Computed values

Within PBEsol ΔSCF on r²SCAN geometries, an As substitutional on O in alpha-alumina (space group R-3c) (charge +1, atom: O with 3 Al at 1.87 to 2.16 Å and 1 As at 1.98 Å, 2.0 Å from the defect) (remark: such values missed their lab check) is found to have a core-level O 1s binding-energy shift (relative to the perfect crystal) of 0.64 eV.

Within PBEsol ΔSCF on r²SCAN geometries, H in an interstitial position complexed with a Ga substitutional on Hf in HZO (space group Pc) (polar orthorhombic phase, Hf and Zr in alternate (001) planes, charge 0, atom: O with 1 Hf at 2.05 Å and 2 Zr at 2.06 to 2.18 Å, 1.8 Å from the defect) (remark: such values missed their lab check) is found to have a core-level O 1s binding-energy shift (relative to the same site in the perfect crystal) of -0.35 eV and a core-level O 1s binding-energy shift (relative to the mean over O's sites in the perfect crystal) of -0.12 eV.

An O atom (neighbours Ga at 1.84 Å (which has 4 O), Ga at 1.85 Å (4 O), Zn at 2.05 Å (5 O); 3.44 Å from the defect) at an O vacancy (charge 0; the missing O was bonded to 2 In and 1 Ga; nearest metals In at 1.5 Å, In at 2.0 Å, Ga at 2.9 Å, Ga at 3.2 Å and In at 3.2 Å) in amorphous InGaZnO4 of low density (5.53 g/cm³) was studied in r²SCAN ΔSCF (remark: not checked against measurements; a learned potential made the glass), where its core-level O 1s binding-energy shift (relative to its element's mean in the defect-free film) equals -0.07 eV.

Within HSE06 ΔSCF on r²SCAN geometries, an O self-interstitial complexed with a Ge substitutional on Si in alpha-quartz silica (space group P3221) (charge 0, atom: O with 1 O at 1.48 Å and 1 Ge at 1.77 Å, bonded to the defect's own O) (remark: such values missed their lab check) is found to have a core-level O 1s binding-energy shift (relative to the perfect crystal) of 0.97 eV.

An O atom (of a hydroxyl; neighbours In at 2.13 Å (which has 5 O), In at 2.16 Å (6 O); H at 0.973 Å; 0.97 Å from the defect) at interstitial H (charge +1; as a hydroxyl; nearest metals In at 2.6 Å, In at 2.7 Å, Ga at 2.9 Å, In at 3.0 Å and Ga at 3.1 Å) in amorphous 3:1:2 indium-gallium-zinc oxide was studied in HSE06 ΔSCF on r²SCAN geometries (remark: a learned potential made the glass; without the cell's charged background, about 0.2 eV higher per unit of positive charge), where its core-level O 1s binding-energy shift (relative to its element's mean in the defect-free film) equals 1.85 eV.

Within PBEsol ΔSCF on HSE06 geometries, an O atom (bonded to 1 Si at 1.59 Å and 1 In at 2.00 Å with an angle of 144°; 2.6 Å from the defect's centre; 1.1 Å into the amorphous SiO2 from the interface) at an O vacancy (charge +2; 1.3 Å into the amorphous InGaZnO4 from the interface) in a stack of a-SiO2/a-InGaZnO4 stack (remark: atoms' shifts narrowly missed their lab check; one small model of the interface; includes a wider rearrangement of the stack; atoms move off their sites; not converged with the cell's size) is found to have a core-level O 1s binding-energy shift (relative to the same atom without the defect) of 0.81 eV and an initial-state part of the O 1s shift (relative to the same atom without the defect) of 0.91 eV.

The O atom (of those within 4 Å) whose 1s level changes most at interstitial H (charge -1) in amorphous 5:1:3 indium-gallium-zinc oxide was studied in LAK ΔSCF on r²SCAN geometries (remark: not checked against measurements; a learned potential made the glass; without the cell's charged background, about 0.2 eV higher per unit of positive charge; some sites include a lasting rearrangement of the glass; most sites probably have a lower form), where its core-level O 1s binding-energy shift (relative to its element's mean in the defect-free film, mean over 16 sites) equals -0.47 eV, its core-level O 1s binding-energy shift (relative to its element's mean in the defect-free film, lowest of 16 sites) equals -0.94 eV, its core-level O 1s binding-energy shift (relative to its element's mean in the defect-free film, highest of 16 sites) equals 0.41 eV, its core-level O 1s binding-energy shift (relative to its element's mean in the defect-free film, mean over the 3 sites where it's bonded to 2 In and 2 Zn) equals -0.52 eV and its core-level O 1s binding-energy shift (relative to its element's mean in the defect-free film, mean over the 3 sites where it's bonded to 4 In) equals -0.33 eV.

Within r²SCAN ΔSCF on r²SCAN+rVV10 geometries, an O atom (in ClMoO2; bonded to Mo) of the adsorbed product of the step MoO2Cl2 → MoO2Cl* + Cl* on bare rutile TiO2(110) (coverage 0.87 per nm²) (remark: not checked against measurements; the product may have lower forms) is found to have a core-level O 1s binding-energy shift (relative to O bonded to Mo in gaseous MoO2Cl2) of -1.69 eV, an initial-state part of the O 1s shift (relative to O bonded to Mo in gaseous MoO2Cl2) of 0.16 eV and a final-state (screening) part of the O 1s shift (relative to O bonded to Mo in gaseous MoO2Cl2) of -1.85 eV.

Within PBEsol ΔSCF on HSE06 geometries, an O atom (bonded to 2 Si at 1.61 to 1.67 Å with an angle of 141°; 3.3 Å from the defect's centre; 0.6 Å into the amorphous SiO2 from the Si/SiO2 interface at the channel's lower face) at a Si dangling bond (backed by three Si, a centre of the Pb family) (charge -1; 0.6 Å into the Si from the Si/SiO2 interface at the channel's lower face) in a stack of HfO2/SiO2 gate stack on Si(110) (remark: atoms' shifts narrowly missed their lab check; one small model of the interface) is found to have a core-level O 1s binding-energy shift (relative to the mean line inside the amorphous SiO2 on the channel's upper face without the defect) of -1.15 eV, an initial-state part of the O 1s shift (relative to the mean line inside the amorphous SiO2 on the channel's upper face without the defect) of -0.49 eV and a final-state (screening) part of the O 1s shift (relative to the mean line inside the amorphous SiO2 on the channel's upper face without the defect) of -0.66 eV.

Within HSE06 ΔSCF on r²SCAN geometries, an O atom (neighbours Ga at 1.84 Å (which has 4 O), Ga at 1.86 Å (5 O), In at 2.40 Å (6 O); 2.36 Å from the defect) at interstitial H (charge -1; as H on metal; nearest metals Ga at 1.5 Å, Ga at 2.2 Å, Ga at 2.8 Å, Ga at 3.1 Å and Ga at 3.7 Å) in amorphous In-Ga oxide (In:Ga = 1:2) (remark: not checked against measurements; a learned potential made the glass; usually not the lowest form at this charge; includes a lasting rearrangement of the glass; without the cell's charged background, about 0.2 eV higher per unit of positive charge) is found to have a core-level O 1s binding-energy shift (relative to its element's mean in the defect-free film) of -0.49 eV.

Within r²SCAN ΔSCF, an O atom (neighbours Ga at 1.88 Å (which has 5 O), Zn at 1.93 Å (4 O), In at 2.06 Å (5 O)) in amorphous 1:1:4 indium-gallium-zinc oxide (defect-free quenched configuration #1) (remark: not checked against measurements; a learned potential made the glass) is found to have a core-level O 1s binding-energy shift (relative to its element's mean in the defect-free film) of -0.27 eV.

Within HSE06 ΔSCF, an O atom (bonded to 2 Si at 1.63 to 1.65 Å with an angle of 132°; 3.3 Å from the defect's centre; 1.7 Å into the amorphous SiO2 from the interface) at an O vacancy (charge 0; 0.4 Å into the Si from the interface) in a stack of model structure 3 for the SiO2-on-Si(001) system (remark: atoms' shifts narrowly missed their lab check; one small model of the interface) is found to have a core-level O 1s binding-energy shift (relative to the mean line inside the amorphous SiO2 without the defect) of -0.74 eV.